Computed values

tetragonal ordered W0.5Mo0.5Si (P4mm), (110) surface, 13.4 Å film; HSEsol; calculated band gap E_g: 0.0 eV
tetragonal Tl2ZnF4 (I4/mmm), (001) surface, 20.7 Å film; r²SCAN; calculated band gap E_g: 4.1 eV
tetragonal LaRhAgGa2 (P4/nmm), (100) surface, 8.6 Å film; HSE; calculated band gap E_g: 0.0 eV
orthorhombic ScSn2Ge (Cmcm); LDA; calculated band gap E_g: 0.0 eV